Task: estimate the transition-state theory on HSE06-D3(BJ)//r2SCAN+rVV10 result for the reaction O-H* + RuCpEt(CO)2 → O-Ru(C5H5)(CO)2* + C2H6 (first ligand exchange) on silanol-terminated SiO$_{2}$(101) in the α-cristobalite structure, α$_{OH}$ = 4.9 OH/nm² (single silanols only) (1.63 nm² simulation cell) (remark: r2SCAN+rVV10 missed its lab check on barriers).
Answer: log10 of the rate constant in s⁻¹ from the adsorbed state at 100 °C -4.0, log10 of the rate constant in s⁻¹ from the adsorbed state at 200 °C -0.4, log10 of the rate constant in s⁻¹ from the adsorbed state at 300 °C 1.9 and log10 of the rate constant in s⁻¹ from the adsorbed state at 400 °C 3.5

Q: What does transition-state theory on r2SCAN+rVV10 give for the reaction H* + H* → H2(g) (recombinative desorption) at neighbouring atoms of two dimers in one row (Si-H and Si-H) on otherwise clean Si(001) surface in its 2×1 reconstruction under +3.0% in-plane strain (2.51 nm² simulation cell) (remark: this method missed its lab check on barriers; a bare dimer is flat rather than buckled in some state; on this stretched face a flat dimer may be lower)?
A: The log10 of the rate constant in s⁻¹ at 400 °C is -2.7, the log10 of the rate constant in s⁻¹ at 600 °C is 1.1, the log10 of the rate constant in s⁻¹ at 800 °C is 3.5 and the log10 of the rate constant in s⁻¹ at 1000 °C is 5.2.